DFT results

With r2SCAN+D3(BJ), we obtain for CaSbO3 (space group R-3) a volume of 13 A^3/atom.